First-principles data

IrCu₃ (space group Pmm2) was studied in PET-MAD-S 1.6 (machine-learned potential), where its V/N equals 12.3 Å^3/atom. Within BLYP, Pt2AgZn (space group P4/mmm) is found to have a V/N of 16.6 Å^3/atom.